First-principles data

AlCNi₃ (Pm3̄m, no. 221), biaxial ε∥ = -1.5%, (001) plane by MACE-MPA-0 (machine-learned potential) => E(ε) − E(0) 5.788 meV atom⁻¹, average in-plane normal stress (+ tensile, − compressive) -5.958 GPa
CuAu-ordered Ga₀.₅Al₀.₅As, biaxial ε∥ = -1.5%, (001) plane by PET-OMAD-S (machine-learned potential) => E(ε) − E(0) 3.211 meV atom⁻¹, average in-plane normal stress (+ tensile, − compressive) -1.527 GPa
ordered NiGe₀.₅Si₀.₅ (P2₁/m, no. 11), biaxial ε∥ = +2.4%, (001) plane by MACE-MPA-0 (machine-learned potential) => E(ε) − E(0) 9.084 meV atom⁻¹, average in-plane normal stress (+ tensile, − compressive) 4.532 GPa
ordered Ga₀.₇₅Al₀.₂₅P₀.₅As₀.₅ (Cm, no. 8), uniaxial strain ε = +1.5% along [001] by r2SCAN+D4 => E(ε) − E(0) 1.984 meV atom⁻¹, uniaxial stress (+ tensile, − compressive) 1.994 GPa
gamma-Li₃AsO₄, biaxial ε∥ = -0.75%, (001) plane by PBE => E(ε) − E(0) 0.702 meV atom⁻¹, average in-plane normal stress (+ tensile, − compressive) -1.045 GPa
KZnP (P6₃/mmc, no. 194), biaxial ε∥ = +1%, (0001) plane by revPBE => E(ε) − E(0) 1.851 meV atom⁻¹, average in-plane normal stress (+ tensile, − compressive) 1.195 GPa
MoRu₃ (P3m1, no. 156), +3% strain along [0001], no Poisson relaxation by PET-OMAD-S (machine-learned potential) => E(ε) − E(0) 18.95 meV atom⁻¹, uniaxial stress (+ tensile, − compressive) 14.27 GPa
ordered Sn₀.₇₅Si₀.₂₅Se₂ (P3̄m1, no. 164), biaxial ε∥ = -2.25%, (0001) plane by PET-MAD-S 1.6+D3(BJ) (machine-learned potential) => E(ε) − E(0) 11.48 meV atom⁻¹, average in-plane normal stress (+ tensile, − compressive) -3.400 GPa
Sn₂PbSi (Pmm2, no. 25), biaxial ε∥ = -0.75%, (001) plane by LAK => E(ε) − E(0) 0.856 meV atom⁻¹, average in-plane normal stress (+ tensile, − compressive) -0.527 GPa
Li4NCl (R-3m), -3% biaxial strain in the (0001) plane, other dimensions held by PET-OMAD-S (machine-learned potential) => E(ε) − E(0) 9.030 meV atom⁻¹, average in-plane normal stress (+ tensile, − compressive) -4.209 GPa
TiGaSb (Fdd2, no. 43), biaxial ε∥ = +0.8%, (010) plane by MACE-MPA-0 (machine-learned potential) => E(ε) − E(0) 1.088 meV atom⁻¹, average in-plane normal stress (+ tensile, − compressive) 1.182 GPa
ordered Cd₀.₅Zn₀.₅Te (R3m, no. 160), biaxial ε∥ = -3.6%, (0001) plane by PET-OMat-S (machine-learned potential) => E(ε) − E(0) 21.04 meV atom⁻¹, average in-plane normal stress (+ tensile, − compressive) -2.938 GPa
HfZr2TiO8 (Pm), +2.4% biaxial strain in the (001) plane, other dimensions held by PBEsol => E(ε) − E(0) 11.50 meV atom⁻¹, average in-plane normal stress (+ tensile, − compressive) 6.842 GPa
HfNbCr₂Mo₄ (P4/mmm, no. 123), uniaxial strain ε = +2% along [001] by PBEsol => E(ε) − E(0) 5.329 meV atom⁻¹, uniaxial stress (+ tensile, − compressive) 5.813 GPa
ordered Ta₀.₅Nb₀.₅As₀.₂₅P₀.₇₅ (C2, no. 5), +2% strain along [100], no Poisson relaxation by PET-OMat-S (machine-learned potential) => E(ε) − E(0) 8.138 meV atom⁻¹, uniaxial stress (+ tensile, − compressive) 7.664 GPa
Si2N2O (Cmc21), +2% biaxial strain in the (001) plane by PBE+D3(BJ) => E(ε) − E(0) 7.614 meV atom⁻¹, average in-plane normal stress (+ tensile, − compressive) 5.155 GPa
YAlO₃ (Imma, no. 74), uniaxial strain ε = -2.25% along [100] by r2SCAN => E(ε) − E(0) 6.271 meV atom⁻¹, uniaxial stress (+ tensile, − compressive) -8.650 GPa
WVN₂ (P3m1, no. 156), [11̄00]–[112̄0] shear strain: +5.4% by PET-OMat-S (machine-learned potential) => E(ε) − E(0) 5.122 meV atom⁻¹, τ 2.849 GPa
ordered Mg₀.₂₅Zn₀.₇₅O (R3m, no. 160), under biaxial strain of -1.5% in the (101̄0) plane, other dimensions fixed by rigid-ion Morse (force field) => E(ε) − E(0) 5.540 meV atom⁻¹, average in-plane normal stress (+ tensile, − compressive) -5.194 GPa
ordered Zr₀.₂₅Ti₀.₇₅O₂ (C2/m, no. 12), biaxial ε∥ = +1%, (001) plane by rigid-ion Morse (force field) => E(ε) − E(0) 2.574 meV atom⁻¹, average in-plane normal stress (+ tensile, − compressive) 3.708 GPa
ordered In₀.₅GaAl₀.₅O₃ (R3, no. 146), [0001]–[112̄0] shear strain: +2.25% by PBEsol => E(ε) − E(0) 1.256 meV atom⁻¹, τ 1.740 GPa
ordered Sn₀.₂₅Si₁.₂₅Ge₀.₅C (P3m1, no. 156), under biaxial strain of +3% in the (101̄0) plane, other dimensions fixed by PBE (remark: doubtful) => E(ε) − E(0) 23.78 meV atom⁻¹
ordered W₀.₅Mo₀.₅Se₂, nanosheet, +2.25% uniaxial strain along the shortest lattice vector by SevenNet-l3i5 (machine-learned potential) => E(ε) − E(0) 3.328 meV atom⁻¹, uniaxial stress as force per unit width (positive for tension) 1.460 N/m
PbGeCSi (Pm), +1% biaxial strain in the (001) plane by PBEsol => E(ε) − E(0) 1.329 meV atom⁻¹, average in-plane normal stress (+ tensile, − compressive) 1.004 GPa